DFT results

At the DFT (PBE) level, BrScSi (space group P-3m1) shows a calculated density of 3.43 g/cc, an energy above the lowest-energy combination of other phases of 86 meV/atom, a cohesive energy E$_c$ of 4.42 eV/atom and a DOS(E$_F$) of 0.24 per eV per atom.
According to DFT (r2SCAN), In$_2$LiMg (space group I-4m2) has a calculated density of 4.98 g/cc, a cohesive energy E$_c$ of 2.23 eV/atom and a DOS(E$_F$) of 0.345 per eV per atom.